Calculated properties

formula; case; method; remark; result
near-interface N dangling bond with mixed back bonds (two Si, one Al) for Si3N4 on polar-oriented Al0.25Ga0.75N; 1.2 Å into the amorphous Si3N4 from interface 1, the metal face, (0001), of Al0.25Ga0.75N against Si3N4, total charge 0, reaction: N-H + H′2 → N-H′ + HH′; HSE06 + transition-state theory with a kT/h prefactor; "one path at one site in one model; an end point may not be fully relaxed; more than one step, with one saddle converged; not checked against measurements"; "log10 of the zero-point-corrected forward rate per second (at 125 °C) -1.2; log10 of the zero-point-corrected forward rate per second (at 400 °C) 4.8"
an O vacancy near the interface of orthorhombic Hf0.5Zr0.5O2(100) on amorphous SiO2; 1.8 Å into the amorphous SiO2 from interface 1, total charge 0, reaction: Si-Si + H2O → Si-OH + H-Si; r2SCAN+rVV10 + transition-state theory with a kT/h prefactor; "one path at one site in one model; the bonds that change differ from those named; not checked against measurements"; "log10 of the zero-point-corrected forward rate per second (at 125 °C) -12.6; log10 of the zero-point-corrected forward rate per second (at 400 °C) -2.0; log10 of the zero-point-corrected reverse rate per second (at 125 °C) -8.8; log10 of the zero-point-corrected reverse rate per second (at 400 °C) 0.3"
vacant O site near the boundary between non-crystalline La2O3 and non-crystalline SiO2; 1.8 Å into the amorphous La2O3 from interface 1, total charge 0, reaction: the O vacancy + H2 → 2 H on its cations; HISS + transition-state theory with a kT/h prefactor; "one path at one site in one model; a lower spin state wasn't relaxed; not checked against measurements"; "log10 of the zero-point-corrected forward rate per second (at 125 °C) 10.4; log10 of the zero-point-corrected forward rate per second (at 400 °C) 11.7"
vacant O site near the boundary between non-crystalline Al2O3 and non-crystalline InGa3Zn2O8; 0.7 Å into the amorphous Al2O3 from interface 1, total charge +2, reaction: H in the O vacancy + H on a nearby anion → the vacancy + H2; r2SCAN + transition-state theory with a kT/h prefactor; "one path at one site in one model; not checked against measurements"; "log10 of the zero-point-corrected forward rate per second (at 125 °C) 5.1; log10 of the zero-point-corrected forward rate per second (at 400 °C) 8.6; log10 of the zero-point-corrected reverse rate per second (at 125 °C) 7.6; log10 of the zero-point-corrected reverse rate per second (at 400 °C) 10.0"
DB_Si (Ge2O back-bond configuration) near the Si0.75Ge0.25(001)/SiO2/HfO2 interface (Si0.75Ge0.25 at the in-plane lattice constant of Si); 0.4 Å into the Si0.75Ge0.25 from interface 4, the lower (001) face of Si0.75Ge0.25 against SiO2, total charge 0, reaction: among the atoms of Si-Cl + H2O, a step that breaks Si-Cl and forms Si-O, Hf-Cl and Cl-H; HSE06 + transition-state theory with a kT/h prefactor; "one path at one site in one model; a more direct path may be much lower; the reactants have a lower arrangement; not checked against measurements"; "log10 of the zero-point-corrected forward rate per second (at 125 °C) 8.6; log10 of the zero-point-corrected forward rate per second (at 400 °C) 10.6"
O vacancy near the interface of SiO2-on-Si(001) (structure model 2); 1.4 Å into the amorphous SiO2 from interface 1, total charge +1, reaction: Si-H-Si → Si-Si + H on a nearby anion; r2SCAN + transition-state theory with a kT/h prefactor; "one path at one site in one model; not checked against measurements"; "log10 of the zero-point-corrected forward rate per second (at 125 °C) -11.8; log10 of the zero-point-corrected forward rate per second (at 400 °C) -1.5; log10 of the zero-point-corrected reverse rate per second (at 125 °C) -3.6; log10 of the zero-point-corrected reverse rate per second (at 400 °C) 3.4"
regular C-C bond near the SiO2/4H-SiC interface (polar faces, model 4); 1.1 Å into the 4H-SiC from interface 1, the Si face, (0001), of 4H-SiC against SiO2, total charge 0, reaction: C-C + HCl → C-Cl + H-C; HISS + transition-state theory with a kT/h prefactor; "one path at one site in one model; more than one step, with one saddle converged; not checked against measurements"; "log10 of the zero-point-corrected forward rate per second (at 125 °C) -45.1; log10 of the zero-point-corrected forward rate per second (at 400 °C) -21.2; log10 of the zero-point-corrected reverse rate per second (at 125 °C) 9.9; log10 of the zero-point-corrected reverse rate per second (at 400 °C) 11.4"
Si dangling bond, Si_3 backbonds, near the SiO2/Si0.75Ge0.25(001) interface with Si0.75Ge0.25 pseudomorphic to Si; 0.8 Å into the Si0.75Ge0.25 from interface 2, total charge 0, reaction: Si-H → bare Si + H on a nearby anion; r2SCAN + transition-state theory with a kT/h prefactor; "one path at one site in one model; the same calculation in HSE06 missed its lab check"; "log10 of the zero-point-corrected forward rate per second (at 125 °C) -21.9; log10 of the zero-point-corrected forward rate per second (at 400 °C) -7.5"
host-network oxygen near the interface of a-InGaZn4O7 covered by a-Al2O3; 0.4 Å into the amorphous Al2O3 from interface 2, total charge +1, reaction: O-H → H on another O, sought towards the channel's middle; HSE06 + transition-state theory with a kT/h prefactor; "one path at one site in one model; not checked against measurements"; "log10 of the zero-point-corrected forward rate per second (at 125 °C) 10.5; log10 of the zero-point-corrected forward rate per second (at 400 °C) 11.7; log10 of the zero-point-corrected reverse rate per second (at 125 °C) 7.0; log10 of the zero-point-corrected reverse rate per second (at 400 °C) 9.7"
O vacancy near the interface of SiO2 on Si0.5Ge0.5(001) strained to Si; 0.9 Å into the Si0.5Ge0.5 from interface 1, total charge 0, reaction: Si-Si + H2 → Si-H + H-Si; RPBE + transition-state theory with a kT/h prefactor; "one path at one site in one model; the reactants have a lower arrangement; not checked against measurements"; "log10 of the zero-point-corrected forward rate per second (at 125 °C) -5.2; log10 of the zero-point-corrected forward rate per second (at 400 °C) 2.4"
O-vacancy defect near the interface between Al2O3 and Al0.25Ga0.75N(0001); 4.8 Å into the amorphous Al2O3 from interface 1, the Ga face, (0001), of Al0.25Ga0.75N against Al2O3, total charge +1, reaction: H in the O vacancy → the vacancy + H on a nearby anion; r2SCAN + transition-state theory with a kT/h prefactor; "one path at one site in one model; not checked against measurements"; "log10 of the zero-point-corrected forward rate per second (at 125 °C) -17.1; log10 of the zero-point-corrected forward rate per second (at 400 °C) -4.6; log10 of the zero-point-corrected reverse rate per second (at 125 °C) 7.2; log10 of the zero-point-corrected reverse rate per second (at 400 °C) 9.8"
O vacancy near the interface of SiO2 on relaxed Si0.25Ge0.75(001); 0.1 Å into the Si0.25Ge0.75 from interface 1, total charge 0, reaction: Si-Si + H2 → Si-H + H-Si; r2SCAN+rVV10 + transition-state theory with a kT/h prefactor; "one path at one site in one model; the reactants have a lower arrangement; not checked against measurements"; "log10 of the zero-point-corrected forward rate per second (at 125 °C) -5.1; log10 of the zero-point-corrected forward rate per second (at 400 °C) 2.5"
an O vacancy near the interface of Al2O3 on As-terminated In0.5Ga0.5As(001); 1.8 Å into the amorphous Al2O3 from interface 1, the upper As-terminated (001) face of In0.5Ga0.5As against Al2O3, total charge +1, reaction: H in the O vacancy → the vacancy + H on a nearby anion; r2SCAN + transition-state theory with a kT/h prefactor; "one path at one site in one model; an end point may not be fully relaxed; more than one step, with one saddle converged; not checked against measurements"; "log10 of the zero-point-corrected forward rate per second (at 125 °C) -1.3; log10 of the zero-point-corrected forward rate per second (at 400 °C) 4.7"
an O vacancy near the interface of HfO2/SiO2 on Si(001) (model 2); 0.8 Å into the amorphous SiO2 from interface 1, the upper (001) face of Si against SiO2, total charge 0, reaction: Si-Si + H2O → Si-OH + H-Si; HISS + transition-state theory with a kT/h prefactor; "one path at one site in one model; not checked against measurements"; "log10 of the zero-point-corrected forward rate per second (at 125 °C) 0.5; log10 of the zero-point-corrected forward rate per second (at 400 °C) 5.8; log10 of the zero-point-corrected reverse rate per second (at 125 °C) -25.2; log10 of the zero-point-corrected reverse rate per second (at 400 °C) -9.4"
a Ge dangling bond (backed by two Ge and one O) near the interface of GeO2 on Ge(001); 0.9 Å into the Ge from interface 1, total charge 0, reaction: Ge• + H2 → Ge-H + H; r2SCAN + transition-state theory with a kT/h prefactor; "one path at one site in one model; the released atom ends up bonded, not free; not checked against measurements"; "log10 of the zero-point-corrected forward rate per second (at 125 °C) -1.5; log10 of the zero-point-corrected forward rate per second (at 400 °C) 4.6"
an N dangling bond (backed by two Si) near the interface of Si3N4 on Si(001); 1.6 Å into the amorphous Si3N4 from interface 1, total charge 0, reaction: N-H + H′2 → N-H′ + HH′; RPBE + transition-state theory with a kT/h prefactor; "one path at one site in one model; more than one step, with one saddle converged; not checked against measurements"; "log10 of the zero-point-corrected forward rate per second (at 125 °C) -12.9; log10 of the zero-point-corrected forward rate per second (at 400 °C) -2.1; log10 of the zero-point-corrected reverse rate per second (at 125 °C) -12.9; log10 of the zero-point-corrected reverse rate per second (at 400 °C) -2.1"
a Si dangling bond (backed by two Si and one O) near the interface of HfO2 on Si(001); 0.6 Å into the Si from interface 2, the lower (001) face of Si against HfO2, total charge 0, reaction: Si• + H2 → Si-H + H; HSE06 + transition-state theory with a kT/h prefactor; "one path at one site in one model; the released atom ends up bonded, not free; this method missed its lab check"; "log10 of the zero-point-corrected forward rate per second (at 125 °C) 5.9; log10 of the zero-point-corrected forward rate per second (at 400 °C) 9.0; log10 of the zero-point-corrected reverse rate per second (at 125 °C) 5.3; log10 of the zero-point-corrected reverse rate per second (at 400 °C) 8.7"
regular In–O bond near the interface between amorphous InGaZn4O7 and amorphous HfO2 on top of it; 0.7 Å into the amorphous InGaZn4O7 from interface 2, total charge 0, reaction: among the atoms of In-O + H2O, a step that breaks Zn-O, O-Hf, Hf-O, Hf-O and O-H and forms In-O, Zn-O, Hf-O and O-H; HSE06 + transition-state theory with a kT/h prefactor; "one path at one site in one model; a more direct path may be much lower; not checked against measurements"; "log10 of the zero-point-corrected forward rate per second (at 125 °C) 6.4; log10 of the zero-point-corrected forward rate per second (at 400 °C) 9.3; log10 of the zero-point-corrected reverse rate per second (at 125 °C) 7.7; log10 of the zero-point-corrected reverse rate per second (at 400 °C) 10.1"
vacant O site near the boundary between non-crystalline Al2O3 and non-crystalline SiO2; 0.6 Å into the amorphous Al2O3 from interface 1, total charge +1, reaction: H in the O vacancy → the vacancy + H on a nearby anion; r2SCAN + transition-state theory with a kT/h prefactor; "one path at one site in one model; not checked against measurements"; "log10 of the zero-point-corrected forward rate per second (at 125 °C) -11.3; log10 of the zero-point-corrected forward rate per second (at 400 °C) -1.2"
vacant O site near the boundary between non-crystalline Al2O3 and non-crystalline InGaZnO4; 2.5 Å into the amorphous InGaZnO4 from interface 2, total charge +2, reaction: H in the O vacancy + H on a nearby anion → the vacancy + H2; r2SCAN + transition-state theory with a kT/h prefactor; "one path at one site in one model; an end point may not be fully relaxed; the reactants have a lower arrangement; not checked against measurements"; "log10 of the zero-point-corrected forward rate per second (at 125 °C) 1.9; log10 of the zero-point-corrected forward rate per second (at 400 °C) 6.6"
regular Al-O bond near the interface between a-Al2O3 and the bixbyite-structure In2O3(001) beneath it; 0.4 Å into the amorphous Al2O3 from interface 1, total charge 0, reaction: Al-O + H2O → Al-OH + H-O; HISS + transition-state theory with a kT/h prefactor; "one path at one site in one model; the bonds that change differ from those named; an end point may not be fully relaxed; the path dips below its start; not checked against measurements"; "log10 of the zero-point-corrected forward rate per second (at 125 °C) -2.9; log10 of the zero-point-corrected forward rate per second (at 400 °C) 3.8"
an O vacancy near the interface of amorphous HfO2 on amorphous In3GaZn2O8; 1.4 Å into the amorphous HfO2 from interface 2, total charge 0, reaction: the O vacancy + H2 → 2 H on its cations; HISS + transition-state theory with a kT/h prefactor; "one path at one site in one model; not checked against measurements"; "log10 of the zero-point-corrected forward rate per second (at 125 °C) 10.4; log10 of the zero-point-corrected forward rate per second (at 400 °C) 11.6; log10 of the zero-point-corrected reverse rate per second (at 125 °C) -5.8; log10 of the zero-point-corrected reverse rate per second (at 400 °C) 2.1"
O-vacancy defect near the interface between SiO2 and GaN(1-100); 0.7 Å into the amorphous SiO2 from interface 1, total charge +1, reaction: H in the O vacancy → the vacancy + H on a nearby anion; HISS + transition-state theory with a kT/h prefactor; "one path at one site in one model; not checked against measurements"; "log10 of the zero-point-corrected forward rate per second (at 125 °C) -7.0; log10 of the zero-point-corrected forward rate per second (at 400 °C) 1.4; log10 of the zero-point-corrected reverse rate per second (at 125 °C) 7.9; log10 of the zero-point-corrected reverse rate per second (at 400 °C) 10.2"
an N dangling bond (backed by two Si and one Ga) near the interface of Si3N4 on the polar faces of GaN; 1.3 Å into the amorphous Si3N4 from interface 1, the Ga face, (0001), of GaN against Si3N4, total charge 0, reaction: N-H + H′2 → N-H′ + HH′; HISS + transition-state theory with a kT/h prefactor; "one path at one site in one model; an end point may not be fully relaxed; more than one step, with one saddle converged; not checked against measurements"; "log10 of the zero-point-corrected forward rate per second (at 125 °C) -1.5; log10 of the zero-point-corrected forward rate per second (at 400 °C) 4.6"
vacant O site near the boundary between non-crystalline SiO2 and non-crystalline InGaZnO4; 0.7 Å into the amorphous InGaZnO4 from interface 2, total charge +1, reaction: H in the O vacancy → the vacancy + H on a nearby anion; r2SCAN + transition-state theory with a kT/h prefactor; "one path at one site in one model; the reactants have a lower arrangement; not checked against measurements"; "log10 of the zero-point-corrected forward rate per second (at 125 °C) -2.1; log10 of the zero-point-corrected forward rate per second (at 400 °C) 4.3"
a Si dangling bond (backed by three C) near the interface of Al2O3 on 4H-SiC(0001); 0.8 Å into the 4H-SiC from interface 1, the Si face, (0001), of 4H-SiC against Al2O3, total charge 0, reaction: Si-H → bare Si + H in a nearby bond; RPBE + transition-state theory with a kT/h prefactor; "one path at one site in one model; the bonds that change differ from those named; the same calculation in HSE06 missed its lab check"; "log10 of the zero-point-corrected forward rate per second (at 125 °C) -39.0; log10 of the zero-point-corrected forward rate per second (at 400 °C) -17.5; log10 of the zero-point-corrected reverse rate per second (at 125 °C) 7.6; log10 of the zero-point-corrected reverse rate per second (at 400 °C) 10.0"
an N dangling bond (backed by two Si) near the interface of Si4O5N2 on Si(001); 3.7 Å into the amorphous Si4O5N2 from interface 2, total charge 0, reaction: N-H → bare N + H on a nearby anion; RPBE + transition-state theory with a kT/h prefactor; "one path at one site in one model; not checked against measurements"; "log10 of the zero-point-corrected forward rate per second (at 125 °C) -20.6; log10 of the zero-point-corrected forward rate per second (at 400 °C) -6.7; log10 of the zero-point-corrected reverse rate per second (at 125 °C) 10.6; log10 of the zero-point-corrected reverse rate per second (at 400 °C) 11.8"
vacant O site near the boundary between non-crystalline HfO2 and non-crystalline InGaZnO4; 0.8 Å into the amorphous InGaZnO4 from interface 1, total charge +2, reaction: H in the O vacancy + H on a nearby anion → the vacancy + H2; HSE06 + transition-state theory with a kT/h prefactor; "one path at one site in one model; not checked against measurements"; "log10 of the zero-point-corrected forward rate per second (at 125 °C) -3.4; log10 of the zero-point-corrected forward rate per second (at 400 °C) 3.5; log10 of the zero-point-corrected reverse rate per second (at 125 °C) 7.7; log10 of the zero-point-corrected reverse rate per second (at 400 °C) 10.0"
vacant O site near the boundary between non-crystalline ZrO2 and non-crystalline SiO2; 1.5 Å into the amorphous SiO2 from interface 1, total charge +1, reaction: H in the O vacancy → the vacancy + H on a nearby anion; HSE06 + transition-state theory with a kT/h prefactor; "one path at one site in one model; may include a change elsewhere in the stack; not checked against measurements"; "log10 of the zero-point-corrected forward rate per second (at 125 °C) -18.0; log10 of the zero-point-corrected forward rate per second (at 400 °C) -5.2; log10 of the zero-point-corrected reverse rate per second (at 125 °C) 8.9; log10 of the zero-point-corrected reverse rate per second (at 400 °C) 10.8"
regular O atom near the interface of amorphous Al2O3 on ZnO(11-20); 0.8 Å into the amorphous Al2O3 from interface 2, total charge +1, reaction: O-H → H on another O, sought towards the channel's middle; HISS + transition-state theory with a kT/h prefactor; "one path at one site in one model; not checked against measurements"; "log10 of the zero-point-corrected forward rate per second (at 125 °C) -2.6; log10 of the zero-point-corrected forward rate per second (at 400 °C) 4.0"
silicon dangling bond with two N neighbors and one O neighbor, near the interface between Si(001) and Si2N2O; 3.5 Å into the amorphous Si2N2O from interface 1, total charge 0, reaction: Si• + H2O → Si-OH + H; LC-ωPBE + transition-state theory with a kT/h prefactor; "one path at one site in one model; the released atom ends up bonded, not free; not checked against measurements"; "log10 of the zero-point-corrected forward rate per second (at 125 °C) 0.0; log10 of the zero-point-corrected forward rate per second (at 400 °C) 5.5; log10 of the zero-point-corrected reverse rate per second (at 125 °C) -2.5; log10 of the zero-point-corrected reverse rate per second (at 400 °C) 4.0"
Si DB with Si_2O backbonding near the interface of Hf0.5Zr0.5O2/SiO2/Si(001); 0.5 Å into the Si from interface 4, the lower (001) face of Si against SiO2, total charge 0, reaction: Si• + H2 → Si-H + H; r2SCAN + transition-state theory with a kT/h prefactor; "one path at one site in one model; the released atom ends up bonded, not free; the same calculation in HSE06 missed its lab check"; "log10 of the zero-point-corrected forward rate per second (at 125 °C) 1.1; log10 of the zero-point-corrected forward rate per second (at 400 °C) 6.1; log10 of the zero-point-corrected reverse rate per second (at 125 °C) -2.8; log10 of the zero-point-corrected reverse rate per second (at 400 °C) 3.9"